Simulation summary

At the r2SCAN+rVV10 level, the reaction Si(nPr)(OMe)3 → Si(nPr)(OMe)2* + OMe* (Si(nPr)(OMe)3 = trimethoxy(propyl)silane) on clean Co(0001) surface (1.47 nm² cell) (remark: this method missed its lab check on barriers; a higher saddle may lie on the way; a lower path may exist) shows a barrier height measured from the adsorbed state of 0.78 eV and a saddle-point energy relative to the isolated reactants of -0.73 eV.
According to rev-vdW-DF2//r2SCAN+rVV10, the reaction C4H12NSi* → CH3* + C3H9NSi* at a full inhibitor layer of bis(dimethylamino)dimethylsilane (bound by SiMe2(NMe2)2 → SiC4H12N* + C2H6N*; 1.3 per nm²) on bare cubic TaN(100), distorted (1.54 nm² cell) (remark: r2SCAN+rVV10 missed its lab check on layers' densities and losses; a structure isn't fully relaxed; its electronic state is in doubt; the ideal slab's distortion is peculiar to this cell) has an energy barrier to reaction of 1.47 eV.
At the r2SCAN+rVV10 level, the reaction MoCl5 → MoCl4* + Cl* at a full inhibitor layer of aniline (bound by aniline + OH* → C6H6N* + H2O; 3.3 per nm²) on (0001)-oriented hexagonal La2O3 with a hydroxyl-terminated surface carrying 10.0 OH sites per nm² (1.20 nm² cell) (remark: not checked against measurements; a higher saddle may lie on the way; an unconfirmed saddle; other bonds change too; the adsorbed precursor is ionized, so this holds only at about one per cell; the inhibitors move aside, over an unknown barrier; the slab has a lower form; the surface has many forms, and lower ones may exist) shows a barrier height measured from the adsorbed state of 0.62 eV.
According to HSE06-D3(BJ)//r2SCAN+rVV10, the reaction Ru(dmpd)* + H2 → RuH* + Hdmpd on amorphous TiO2 surface with 4.1 OH per nm², after ligand-exchange chemisorption O-H* + Ru(dmpd)2 → O-Ru(dmpd)* + Hdmpd (1.46 nm² cell) (remark: not checked against measurements; one patch of a glass that a learned potential made; the precursor's own reaction is doubtful) has a barrier height measured from the adsorbed state of 0.38 eV, a saddle-point energy relative to the isolated reactants of -0.16 eV, a ΔE, separated reactants → adsorbed products of -0.43 eV, an E(separated products) − E(separated reactants) of 3.04 eV and an E_des of the gaseous product of 3.47 eV.
According to r2SCAN+rVV10, the reaction O-H* + RuO4 → O-RuO3(OH)* on hydroxylated rutile SnO2(110), with 4.7 terminal OH and 4.7 bridging OH per nm² (1.29 nm² cell) (remark: this method missed its lab check on barriers; sensitive to the slab's thickness) has a barrier height measured from the adsorbed state of 1.00 eV and a saddle-point energy relative to the isolated reactants of 0.51 eV.
At the rev-vdW-DF2//r2SCAN+rVV10 level, the reaction MoOF3* + H2 → MoHF3(OH)* on Cu2O(100) with 5.6 bridging OH per nm² (a model of copper's native oxide), carrying the product of O-H* + MoOF4 → O-MoOF3* + HF (1.43 nm² cell) (remark: not checked against measurements; the precursor's own reaction is doubtful) shows a barrier height measured from the adsorbed state of 1.59 eV, a saddle-point energy relative to the isolated reactants of 1.52 eV and a ΔE, separated reactants → adsorbed products of 1.11 eV.
According to HSE06-D3(BJ)//r2SCAN+rVV10, the reaction O-H* + Mo(NtBu)2(NMe2)2 → O-Mo(NtBu)(NHtBu)(NMe2)2* (Mo(NtBu)2(NMe2)2 = bis(tert-butylimido)bis(dimethylamido)molybdenum) on (0001) surface of wurtzite CoO bearing 5.7 bridging OH groups per square nanometre, representing cobalt native oxide (1.40 nm² cell) (remark: r2SCAN+rVV10 missed its lab check on barriers) has a barrier height measured from the adsorbed state of 0.51 eV and a saddle-point energy relative to the isolated reactants of -1.12 eV.
At the rev-vdW-DF2//r2SCAN+rVV10 level, the reaction MoO2Cl2 → MoO2Cl2* (between the inhibitors) at a full inhibitor layer of butanoic acid (bound by nPrCOOH → C4H7O2* + ½ H2; 5.6 per nm²), less one molecule per cell, on clean TiN(100) (1.78 nm² cell) (remark: not checked against measurements; the adsorbed precursor is ionized, so this holds only at about one per cell; the top may be a constrained point on the way into the layer) shows a barrier height measured from the adsorbed state of 0.25 eV.
According to r2SCAN+rVV10, the reaction C3H9Si* + HNMe2 → C5H15NSi + H* (HNMe2 = dimethylamine) at a full inhibitor layer of (dimethylamino)trimethylsilane (bound by SiMe3(NMe2) + H* → SiC3H9* + C2H7N; 0.7 per nm²) on model SiOCH: methylated a-SiO2, 2.8 Si-CH3 nm⁻², 1.4 OH nm⁻² (1.45 nm² cell) (remark: this method missed its lab check on layers' densities and losses; a higher saddle may lie on the way; one patch of a glass that a learned potential made; the slab may have a lower form) has a barrier height measured from the adsorbed state of 1.05 eV and a saddle-point energy relative to the isolated reactants of 0.71 eV.
At the rev-vdW-DF2//r2SCAN+rVV10 level, the reaction O-H* + SiH3Cl → O-SiH3* + HCl on OH-terminated amorphous HfO2 (6.7 OH nm⁻²) (1.19 nm² cell) (remark: r2SCAN+rVV10 missed its lab check on barriers; a lower path may exist; one patch of a glass that a learned potential made; other bonds change too) shows a barrier height measured from the adsorbed state of 0.85 eV and a saddle-point energy relative to the isolated reactants of 0.34 eV.
According to rev-vdW-DF2//r2SCAN+rVV10, the reaction RuO4 → RuO3* + O* on W(110), with half a layer of O in threefold hollows (2×1) (1.13 nm² cell) (remark: r2SCAN+rVV10 missed its lab check on barriers; a bond of the adsorbed molecule is much longer than in the gas; a higher saddle may lie on the way; a lower path may exist; includes a rearrangement of the surface; other bonds change too) has a barrier height measured from the adsorbed state of 0.28 eV.
At the optB88-vdW//r2SCAN+rVV10 level, the reaction Ru(EtCp)2 → C14H17Ru* + H* (by C-H scission; Ru(EtCp)2 = bis(ethylcyclopentadienyl)ruthenium) at a full inhibitor layer of acetic acid (bound by AcOH + OH* → C2H3O2* + H2O; 4.1 per nm²) on Mo native oxide, modeled as a-MoO3 with 4.1 OH/nm² (1.46 nm² cell) (remark: not checked against measurements; a structure isn't fully relaxed; its electronic state is in doubt; one patch of a glass that a learned potential made; other bonds change too; the reference layer relaxed to a lower form) shows a barrier height measured from the adsorbed state of 0.83 eV.